We ran r2SCAN on Sr₂CdTcO₆ (space group P-1, triclinic) and found that its net magnetization is 0.1 μ_B/atom.
When CsLiPuCl5 (space group C2/c) is calculated with r²SCAN+rVV10, the net magnetization is 0.6 μ_B/atom.
We ran r2SCAN on CoRh₃Zn₂ (space group P4/mmm, tetragonal) and found that its net magnetization is 0.7 μ_B/atom.
We ran r2SCAN on Y4AgZn (space group P4/mmm) and found that its net magnetization is 0.4 μ_B/atom.